Simulation summary

MACE-MPA-0 (machine-learned potential) run on α-GeS (remark: doubtful: it includes the strain energy of another functional's geometry) finished: ΔE relative to the B1 phase = -61.03 meV atom⁻¹
SCAN run on NbN (No. 186) (remark: doubtful: it includes the strain energy of another functional's geometry) finished: ΔE relative to the B1 phase = 183.6 meV atom⁻¹
r2SCAN+rVV10 run on GeTe (No. 186) finished: ΔE relative to the B1 phase = 170.2 meV atom⁻¹
PBE+D3(BJ) run on B2 AgCl (remark: doubtful: it includes the strain energy of another functional's geometry) finished: ΔE relative to the B1 phase = 107.4 meV atom⁻¹